r2SCAN+rVV10 predicts that the reaction Si-CH3 + CH3OH → Si-OCH3 + CH4 of one molecule with one Si-CH3 bond in hydrogenated amorphous silicon carbide (SiC:H) with 42% H (modelled as Si40C44H60) (at one 1.89 Å bond picked as typical, with the attacked Si bonded to 4 C, and the leaving C to 3 H and 1 Si at angles of 111°, 111° and 112° to the bond, in the product) (remark: the glass is a bond-switching model) has a distance of the molecule's oxygen atom from the attacked silicon atom of 1.66 Å.